formula	space group	system	method	remark	result
gas-phase ion-pair formation e⁻ + AlBr3(PMe3) → AlBr3⁻ + PMe3⁺ + e⁻	-	-	B2GP-PLYP-D3(BJ)//ωB97X-D3(BJ)	not checked against measurements	0 K thermochemical threshold energy 7.87 eV
wurtzite Al₀.₆₇Sc₀.₃₃N with substitutional Ti (8.33% of cations) and substitutional C (8.33% of anions)	-	stress-free, Al₂₈Sc₁₆Ti₄C₄N₄₄ SQS supercell, one configuration, monodomain	DFT (LDA)	not checked against measurements	elastic modulus C11 303 GPa; elastic modulus C12 169 GPa; elastic modulus C13 144 GPa; elastic modulus C33 158 GPa; elastic modulus C44 110 GPa
copper (111) (clean starting surface, added bromine coverage 1.5 nm⁻²)	-	recoil ejection of CuBr from the surface, kick along the outward normal to the group CuBr as a whole with ligands that it shared with its neighbours, which has 9 Cu-Cu and 2 Br-Cu bonds to the surface and whose Cu lies 2.02 Å below the highest atom, 0.66 nm² cell at 0 K, one trajectory after a recoil of 5.29 eV	r²SCAN molecular dynamics	-	pull-back force on CuBr at 217.18 fs 0.45 eV/Å; pull-back force on CuBr at 282.95 fs 0.29 eV/Å
α-cristobalite SiO₂(101) with 4.9 Q³ silanols/nm²	-	surface O atom (bonded to Si; accepting an H bond from N, accepting an H bond from O; 0.4 Å below the adsorbate-free surface's top heavy atom) beside reacted Sn(iPr)(NMe2)3 (turned into C9H27N3Sn (with H2 from the slab, on O)), coverage 0.61 × 10¹⁴ cm⁻²	HSE06 ΔSCF on r²SCAN+rVV10 geometries	its lab check passed, but had no case like this; other products may be lower	O 1s core-level binding energy (CLBE, from the surface's pre-adsorption vacuum level, aligned to one measured peak) 535.18 eV; O 1s CLS relative to the substrate component -2.77 eV
Rh(111) surface alloy with 25 at.% Si in the outermost layer	-	-	DFT-PBEsol	the added element's arrangement is assumed	electron work function 5.1 eV
platinum monosilicide	Pnma, No. 62	isolated [010] wire in vacuum, 1.03 nm in diameter,, modeled as a periodic Pt₁₀Si₁₀ cell of 20 atoms	DFT (r2SCAN)	not checked against measurements	energy ΔE above the bulk crystalline phase (T = 0 K) 0.639 eV atom⁻¹; excess energy per unit nominal surface area at 0 K 1.75 J/m²
RhAl	Pm-3m	free-standing 0.63 nm thick (110) film, 3 atomic layers, with 8 F atoms/nm² adsorbed in an ordered layer on the top face, 300 K, current along [001]	DFT (r2SCAN)	not checked against measurements	ballistic electrical conductance per unit transverse length 5.17 G₀/nm; G_ballistic/A 0.634 ×10¹⁵ S/m²; ballistic conductance per unit area normalised by its bulk value 1.35; conductivity relative to bulk at the same constant relaxation time 1.12; ballistic conductance normalized to the clean-film value in the same crystallographic direction 0.763
α-PbO₂-structured TiO₂ with 1 In_Ti and 1 Sb_Ti substitutions in 8 formula units	-	lowest in energy of the arrangements tried, cell shape and volume relaxed	DFT-PBEsol	the same calculation in r2SCAN+rVV10 missed its lab check; these methods wrongly put other TiO2 phases below rutile; the α-PbO2-type cell's phonons weren't tested	total-energy difference (this phase minus rutile) -28.5 meV per formula unit
In-Ga-Zn oxide (amorphous, 2:2:1 metal atomic ratio)	-	O atom (bonded to 1 In and 2 Ga at 1.81 to 2.18 Å), undefected host, quenched structure no. 1	LAK on r²SCAN geometries	such values missed their lab check; a learned potential made the glass	¹⁷O C_Q 5.73 MHz
Cl at the Σ3 (112)[11̄0] symmetric tilt grain boundary (coherent twin) in bcc Mo	-	substitutional at Mo site, 8.22 solute atoms/nm²	LAK + Landauer transport	the same calculation in r2SCAN missed its lab check on pure metals' clean boundaries; the solute changed the boundary's structure	impurity-induced excess boundary resistance (resistance × area) 0.439 fΩ m²; resistance–area product (RA) 1.11 fΩ m²; mean probability of electron backscattering at the interface 56.0 %; Landauer conductance per unit area 0.5063 ×10¹⁵ S/m²
rock-salt TiN	Fm-3m	S migration by the vacancy mechanism, path: the lowest for long-range travel, on N's site, paired with a vacancy of N	DFT (r2SCAN)	a rival form or path lies close; not checked against measurements	minimum eigenvalue of ΔPij = Pij(saddle) − ⟨Pij(ground state)⟩, averaged over orientations, P being the elastic dipole tensor (positive for expansion) -12.7 eV; intermediate principal component of the activation elastic dipole, saddle point minus orientation-averaged ground state (positive if it expands the crystal) 0.4 eV; largest principal value of the saddle-point elastic dipole tensor relative to the orientationally averaged ground-state dipole tensor (positive for lattice expansion) 27.4 eV
hydroxylated m-ZrO₂(1̄11) with 4.5 × 10¹⁴ bridging OH/cm²	-	reaction Ru(tmm)(CO)3 → Ru(tmm)(CO)2* + CO (Ru(tmm)(CO)3 = tricarbonyl(trimethylenemethane)ruthenium) at a full inhibitor layer of butanethiol (bound by BuSH + OH* → C4H9S* + H2O; 3.0 per nm²), less one molecule per cell,, A = 1.33 nm², P = 10 Pa	transition-state theory on HSE06-D3(BJ)//r²SCAN+rVV10	not checked against measurements; from a constrained structure, not a true saddle; the constraint may raise the top; with estimated vibrations	log10(k/s⁻¹) from the adsorbed state at 250 °C -5.4
gaseous butanol (BuOH)	-	C atom (bonded to 2 H, O and C), free molecule	r²SCAN on r²SCAN+rVV10 geometries	-	ground-state q_Bader(C) 0.54 e; Bader atomic charge q(C) in the core-hole final state, hole charge counted -0.54 e
one potassium atom on an unsupported 1H-WS₂ monolayer with two neighbouring columns of sulfur removed	-	-	HSE06+rVV10 on r²SCAN+rVV10 geometries	the same calculation in r2SCAN+rVV10 missed its lab check	E_ads at the most favorable site, referenced to the isolated atom, positive for binding 3.07 eV; energy at the penetration transition state, referenced to the free atom 2.34 eV; energy of the lowest-energy site referenced to the adatom on the pristine sheet -1.67 eV; energy relative to an adatom on the pristine sheet at the transition state for passing through 3.74 eV
Si vacancy with added 2 H near the interface of SiO2 on 4H-SiC(11-20)	-	2.3 Å on the 4H-SiC side of interface 1	hybrid DFT (HSE06)	one site in one model; this method missed its lab check	E(-1/-2) − EV in terms of the 4H-SiC valence band edge 2.33 eV
reaction Ru(CH3)Cp(CO)2* → Ru(CH3)(CO)2* + (Cp)* on Ru(0001)	-	-	harmonic transition-state theory on RPBE//rev-vdW-DF2	it probably has a faster way to split; DFT didn't follow the whole path	lg(k_fwd/s⁻¹) at 200 °C 5.4; lg(k_fwd/s⁻¹) at 300 °C 6.8; lg(k_fwd/s⁻¹) at 400 °C 7.8; log10(k_rev/s⁻¹) at 300 °C, per site at unit coverages -2.1; base-10 logarithm of the reactive sticking coefficient at 300 °C -8.8